DFT results

When Ti4Nb3Al9 (P4/mmm) is calculated with DFT-r2SCAN, the incompressibility is 131 GPa.

When F2O2W (Pmc21, orthorhombic) is calculated with HSE06+D3, the theoretical lowest direct bandgap is 4.95 eV, the theoretical band gap with SOC is 3.92 eV, the crystal density is 4.46 g/cc and the E_compound − E_competing phases is 54 meV/atom.

When Ca2CuSi3 (Fmmm) is calculated with DFT-r2SCAN, the theoretical band-gap energy is 0.00 eV.

When Ag24CdF48Mg7 (P-1, triclinic) is calculated with DFT-r2SCAN, the crystal density is 5.85 g/cc, the E_compound − E_competing phases is 31 meV/atom and the cohesive energy per atom is 3.49 eV per atom.

We ran r2SCANh on BGa3Nb12O36 (Cm, monoclinic) and found that its formation energy per atom is -2.65 eV per atom.

When AsNRuTh (P4/nmm, tetragonal) is calculated with DFT-r2SCAN, the crystal density is 9.74 g/cc, the E_compound − E_competing phases is -165 meV/atom, the cohesive energy per atom is 6.32 eV per atom and the total density of states (TDOS) at E_F is 0.25 per eV per atom.

We ran DFT-r2SCAN on the ordered Ga0.9375Al0.0625N(210) surface (Im-3m, cubic) and found that its surface energy γ is 1.43 J/m^2.

When SeSi (Cmc21, orthorhombic) is calculated with optB86b-vdW, the crystal density is 3.66 g/cc and the E_compound − E_competing phases is 37 meV/atom.

When Ac5Te7 (C2/m, monoclinic) is calculated with r2SCAN+rVV10, the incompressibility is 45 GPa.

When the MnMoZr(021) surface (Cmcm, orthorhombic) is calculated with DFT-r2SCAN, the electron work function is 3.85 eV.

When BaMg2O3 (Cmc21) is calculated with DFT-HSE06, the mean atomic volume is 15.1 Å^3/atom.

We ran DFT-r2SCAN on InMg32Rh31Si32 (Cm, monoclinic) and found that its formation energy per atom is -0.72 eV per atom.

We ran DFT-r2SCAN on EuMoO4 (I41/a) and found that its net spin moment is 1.17 Bohr magnetons per atom.

When He at an interstitial site (He_i) in Sc2Si4Tc3 (P21/c, monoclinic) is calculated with DFT-r2SCAN, the change in the cell's net magnetic moment due to a single helium interstitial is 0.00 μ_B.

When MgO8Sb4 (P-1, triclinic) is calculated with DFT-r2SCAN, the r2SCAN electronic dielectric constant is 5.45.

We ran DFT-r2SCAN on Hf2Te (C2/m, monoclinic) and found that its crystal density is 11.15 g/cc, its E_compound − E_competing phases is 18 meV/atom, its cohesive energy per atom is 5.56 eV per atom and its total density of states (TDOS) at E_F is 0.59 per eV per atom.

When F7HfSm (P21, monoclinic) is calculated with DFT-r2SCAN, the mean atomic volume is 16.0 Å^3/atom.

We ran DFT-r2SCAN on CuGa3La (I4mm, tetragonal) and found that its incompressibility is 87 GPa.

We ran DFT-r2SCAN on the B20 OsSi(201) surface and found that its surface energy γ is 2.42 J/m^2.

We ran DFT-r2SCAN on the (001) surface of MoCoB2 (Pnma) (no spin) and found that its surface energy γ is 2.68 J/m^2.

We ran r2SCAN+U on Mo3O12Y2 (Pba2, orthorhombic) and found that its O vacancy formation energy E_vac at the surface is 3.62 eV.

We ran DFT-r2SCAN on the InLa8O24Sc7(201) surface (P-1, triclinic) and found that its surface energy γ is 1.23 J/m^2.

When Bi5HgSr8 (I-4, tetragonal) is calculated with DFT (LDA), the theoretical band-gap energy is 0.00 eV.

We ran the RPA on formation and cohesion (on r2SCAN's orbitals) on rock-salt HfN and found that its RPA formation energy is -1.77 eV per atom and its E_coh (RPA) is 7.33 eV per atom. In the lab, it shows a formation enthalpy of -373.6 kJ/mol (cubic, 298 K) and a cohesive energy of 7.57 eV per atom (cubic, atomization energy from thermochemical data at 298 K).